First-principles data

Task: estimate the PBEsol result for WSnO5 [Pmc21, orthorhombic] (+1% uniaxial strain along [001]).
Answer: lowest optical phonon at the zone centre (negative if imaginary) 37.44 cm⁻¹, mean electronic relative permittivity 3.846 and long-wavelength refractive index (mean over directions) 1.961

Q: What does PBEsol give for L12 Cu3Pd [Pm-3m, cubic] (+1% biaxial strain in the (111) plane)?
A: The lowest optical phonon at the zone centre (negative if imaginary) is 144.0 cm⁻¹.

Task: estimate the PBE result for InScN2 [R-3m, rhombohedral] (at 2 GPa).
Answer: lowest optical phonon at the zone centre (negative if imaginary) 128.5 cm⁻¹, mean electronic relative permittivity 9.165, long-wavelength refractive index (mean over directions) 3.027 and birefringence (extraordinary less ordinary index) -0.070

Task: estimate the MACE-MPA-0+D3(BJ) (machine-learned potential) result for cadmium chloride (CdCl2) [R-3m, rhombohedral] (+4.5% shear strain between [1-100] and [0001]).
Answer: lowest optical phonon at the zone centre (negative if imaginary) 118.0 cm⁻¹